* LiBPO4F (space group Cc): an optimally tuned hybrid (PBE-based) min. direct gap minus E_g (optimally tuned hybrid DFT) 0.18 eV, optimally tuned α_SR 37.5 %, spatial spread of the Wannier orbital on which the hybrid functional is tuned 1.25 Å²
* TlLuHgSe3 (space group Cmcm, no. 63): an optimally tuned hybrid (PBE-based, with a spin-orbit correction) min. direct gap minus E_g (optimally tuned hybrid DFT) 0.15 eV
* LiAu2Cl3 (space group C222_1, no. 20): an optimally tuned hybrid (PBE-based, with a spin-orbit correction) min. direct gap minus E_g (optimally tuned hybrid DFT) 0.00 eV
* silica (space group Ama2, no. 40): an optimally tuned hybrid (PBE-based) min. direct gap minus E_g (optimally tuned hybrid DFT) 0.00 eV, optimally tuned α_SR 40.0 %, spatial spread of the Wannier orbital on which the hybrid functional is tuned 1.23 Å²
* Al(CO3)F (space group P-62c, no. 190): an optimally tuned hybrid (PBE-based) min. direct gap minus E_g (optimally tuned hybrid DFT) 0.32 eV, optimally tuned α_SR 41.7 %, spatial spread of the Wannier orbital on which the hybrid functional is tuned 2.06 Å²
* CaAl2Te4 (space group I422): an optimally tuned hybrid (PBE-based, with a spin-orbit correction) min. direct gap minus E_g (optimally tuned hybrid DFT) 0.31 eV
* K2GeBr6 (space group Fm-3m, no. 225): an optimally tuned hybrid (PBE-based, with a spin-orbit correction) min. direct gap minus E_g (optimally tuned hybrid DFT) 0.00 eV
* KTlS2 (space group I4/mcm, no. 140): an optimally tuned hybrid (PBE-based, with a spin-orbit correction) min. direct gap minus E_g (optimally tuned hybrid DFT) 0.00 eV
* titanium dioxide (space group Pbcn, no. 60): an optimally tuned hybrid (PBE-based) min. direct gap minus E_g (optimally tuned hybrid DFT) 0.00 eV, optimally tuned α_SR 20.5 %, spatial spread of the Wannier orbital on which the hybrid functional is tuned 1.11 Å²
* Rb2AuInI6 (space group C2/m, no. 12): an optimally tuned hybrid (PBE-based, with a spin-orbit correction) min. direct gap minus E_g (optimally tuned hybrid DFT) 0.48 eV
* CdSO4 (space group P6222): an optimally tuned hybrid (PBE-based, with a spin-orbit correction) min. direct gap minus E_g (optimally tuned hybrid DFT) 0.00 eV
* lead hafnate (space group R3c, no. 161): an optimally tuned hybrid (PBE-based, with a spin-orbit correction) min. direct gap minus E_g (optimally tuned hybrid DFT) 0.00 eV
* calcium peroxide (space group P2_12_12_1, no. 19): an optimally tuned hybrid (PBE-based) min. direct gap minus E_g (optimally tuned hybrid DFT) 0.05 eV, optimally tuned α_SR 37.9 %, spatial spread of the Wannier orbital on which the hybrid functional is tuned 1.71 Å²
* valentinite (antimony trioxide): an optimally tuned hybrid (PBE-based, with a spin-orbit correction) min. direct gap minus E_g (optimally tuned hybrid DFT) 0.00 eV
* Ba3ZnTa2O9 (space group P-3m1): an optimally tuned hybrid (PBE-based, with a spin-orbit correction) min. direct gap minus E_g (optimally tuned hybrid DFT) 0.11 eV
* MgSO4 (space group Cmcm): an optimally tuned hybrid (PBE-based) min. direct gap minus E_g (optimally tuned hybrid DFT) 0.05 eV, optimally tuned α_SR 37.9 %, spatial spread of the Wannier orbital on which the hybrid functional is tuned 1.50 Å²
* gamma-Sr2GeSe4: an optimally tuned hybrid (PBE-based, with a spin-orbit correction) min. direct gap minus E_g (optimally tuned hybrid DFT) 0.10 eV
* lithium aluminum telluride (space group Cc, no. 9): an optimally tuned hybrid (PBE-based, with a spin-orbit correction) min. direct gap minus E_g (optimally tuned hybrid DFT) 0.04 eV
* LiCaN (space group Pnma, no. 62): an optimally tuned hybrid (PBE-based) min. direct gap minus E_g (optimally tuned hybrid DFT) 0.00 eV, optimally tuned α_SR 17.4 %, spatial spread of the Wannier orbital on which the hybrid functional is tuned 1.97 Å²
* Rb2Te (space group P63/mmc): an optimally tuned hybrid (PBE-based, with a spin-orbit correction) min. direct gap minus E_g (optimally tuned hybrid DFT) 0.00 eV
* Ca(ClO4)2·4H2O (space group Fddd, no. 70): an optimally tuned hybrid (PBE-based) min. direct gap minus E_g (optimally tuned hybrid DFT) 0.03 eV, optimally tuned α_SR 46.4 %, spatial spread of the Wannier orbital on which the hybrid functional is tuned 2.68 Å²
* gold(I) cyanide (space group P6mm, no. 183): an optimally tuned hybrid (PBE-based, with a spin-orbit correction) min. direct gap minus E_g (optimally tuned hybrid DFT) 0.34 eV
* vacancy-ordered double perovskite K2PdCl6 (space group Fm-3m): an optimally tuned hybrid (PBE-based, with a spin-orbit correction) min. direct gap minus E_g (optimally tuned hybrid DFT) 0.05 eV
* Li2SrMgF6 (space group P1, no. 1): an optimally tuned hybrid (PBE-based, with a spin-orbit correction) min. direct gap minus E_g (optimally tuned hybrid DFT) 0.00 eV